{"formula": "Ca3H9La", "sg": "Cm, monoclinic", "xc": "DFT (r2SCAN)", "mass per unit volume [g/cc]": 2.69, "energy relative to the most stable decomposition products [meV/atom]": 17, "cohesive energy E_c [eV atom⁻¹]": 3.06}
{"formula": "O6STe", "sg": "P-1, triclinic", "xc": "DFT (r2SCAN)", "mass per unit volume [g/cc]": 3.93, "cohesive energy E_c [eV atom⁻¹]": 3.78}
{"formula": "Pd3CuS", "sg": "Cc", "xc": "DFT (r2SCAN)", "mass per unit volume [g/cc]": 9.59, "energy relative to the most stable decomposition products [meV/atom]": 60, "cohesive energy E_c [eV atom⁻¹]": 4.02, "DOS at the Fermi level [per eV per atom]": 0.43}
{"formula": "BNZr4", "sg": "Cmmm, orthorhombic", "xc": "DFT (r2SCAN)", "mass per unit volume [g/cc]": 6.19, "energy relative to the most stable decomposition products [meV/atom]": 105, "cohesive energy E_c [eV atom⁻¹]": 6.48, "DOS at the Fermi level [per eV per atom]": 0.71}
{"formula": "BaHf2S6Sn", "sg": "P21/m, monoclinic", "xc": "r²SCAN+rVV10", "mass per unit volume [g/cc]": 5.69, "energy relative to the most stable decomposition products [meV/atom]": 32, "cohesive energy E_c [eV atom⁻¹]": 5.45}
{"formula": "Ba4S9Ta2", "sg": "P2/c, monoclinic", "xc": "DFT (r2SCAN)", "mass per unit volume [g/cc]": 4.76, "energy relative to the most stable decomposition products [meV/atom]": -14, "cohesive energy E_c [eV atom⁻¹]": 5.29}
{"formula": "AgNdO6Ti2", "sg": "Pmc21, orthorhombic", "xc": "DFT (r2SCAN)", "mass per unit volume [g/cc]": 6.37, "energy relative to the most stable decomposition products [meV/atom]": 5}
{"formula": "ThCu2Zn9", "sg": "I41/amd", "xc": "DFT (r2SCAN)", "mass per unit volume [g/cc]": 8.74, "energy relative to the most stable decomposition products [meV/atom]": -25, "cohesive energy E_c [eV atom⁻¹]": 2.51, "DOS at the Fermi level [per eV per atom]": 0.19}
{"formula": "As5Ga4In", "sg": "P21, monoclinic", "xc": "r²SCAN+rVV10", "mass per unit volume [g/cc]": 5.43, "energy relative to the most stable decomposition products [meV/atom]": 17, "cohesive energy E_c [eV atom⁻¹]": 3.42}
{"formula": "CrSi2-type Al2W", "sg": "P6222, hexagonal", "xc": "DFT (r2SCAN)", "mass per unit volume [g/cc]": 8.67, "cohesive energy E_c [eV atom⁻¹]": 5.07, "DOS at the Fermi level [per eV per atom]": 0.726}
{"formula": "C10CaThY6", "sg": "Pm, monoclinic", "xc": "DFT (r2SCAN)", "mass per unit volume [g/cc]": 5.19, "energy relative to the most stable decomposition products [meV/atom]": 34, "cohesive energy E_c [eV atom⁻¹]": 6.46}
{"formula": "O4Pb2Ti", "sg": "P42/mbc, tetragonal", "xc": "DFT (r2SCAN)", "mass per unit volume [g/cc]": 7.69, "energy relative to the most stable decomposition products [meV/atom]": 20, "cohesive energy E_c [eV atom⁻¹]": 5.25}
{"formula": "KHf4Ta5C8Sb2", "sg": "R-3m", "xc": "DFT (r2SCAN)", "mass per unit volume [g/cc]": 11.71, "energy relative to the most stable decomposition products [meV/atom]": 95, "cohesive energy E_c [eV atom⁻¹]": 7.34, "DOS at the Fermi level [per eV per atom]": 0.37}
{"formula": "BiGeLaMgO6", "sg": "R3, rhombohedral", "xc": "r²SCAN+U", "mass per unit volume [g/cc]": 7.60}
{"formula": "BiO3Sc", "sg": "Pnma, orthorhombic", "xc": "DFT (r2SCAN)", "mass per unit volume [g/cc]": 7.28, "energy relative to the most stable decomposition products [meV/atom]": 83, "cohesive energy E_c [eV atom⁻¹]": 5.45}
{"formula": "YAgF4", "sg": "P3", "xc": "DFT (r2SCAN)", "mass per unit volume [g/cc]": 5.87, "energy relative to the most stable decomposition products [meV/atom]": 7, "cohesive energy E_c [eV atom⁻¹]": 5.11}